DFT results

r²SCAN+U predicts that Tl4MoF7 [C2/m] has an average Bader charge of Tl of 0.84 e, an average Bader charge of Mo of 2.17 e and an average Bader charge of F of -0.79 e.
r²SCAN gives Sc2RhGe2 [P4/mbm] an average Bader charge of Sc of 1.53 e, an average Bader charge of Rh of -1.06 e and an average Bader charge of Ge of -1.00 e.
r²SCAN predicts that Y6NiPt [Pmc21] has an average Bader charge of Y of 0.94 e, an average Bader charge of Ni of -2.67 e and an average Bader charge of Pt of -2.99 e.
r²SCAN+rVV10 predicts that BaSn2Bi [Cmcm] has an average Bader charge of Ba of 1.28 e, an average Bader charge of Sn of -0.39 e and an average Bader charge of Bi of -0.51 e.
r²SCAN predicts that C40 TaGe2 has an average Bader charge of Ta of 1.04 e and an average Bader charge of Ge of -0.52 e.
r²SCAN gives AlTiN2 [P4/mmm] an average Bader charge of Al of 2.52 e, an average Bader charge of Ti of 1.87 e and an average Bader charge of N of -2.19 e.
r²SCAN gives ZrS [P63/mmc] an average Bader charge of Zr of 1.53 e and an average Bader charge of S of -1.53 e.
r²SCAN gives MnNiRh2 [I-4m2] an average Bader charge of Mn of 0.84 e, an average Bader charge of Ni of -0.02 e and an average Bader charge of Rh of -0.41 e.
r²SCAN predicts that Ti8ON4 [P-4m2] has an average Bader charge of Ti of 1.17 e, an average Bader charge of O of -1.54 e and an average Bader charge of N of -1.95 e.
r²SCAN+rVV10 predicts that NaClO4·2H2O [P-1] has an average Bader charge of Na of 0.90 e, an average Bader charge of H of 0.62 e, an average Bader charge of Cl of 3.33 e and an average Bader charge of O of -1.12 e.
r²SCAN predicts that CaFeSi3 [I4mm] has an average Bader charge of Ca of 1.35 e, an average Bader charge of Fe of -0.73 e and an average Bader charge of Si of -0.21 e.
r²SCAN gives Ca6AuIn3 [P21/m] an average Bader charge of Ca of 1.27 e, an average Bader charge of Au of -2.26 e and an average Bader charge of In of -1.79 e.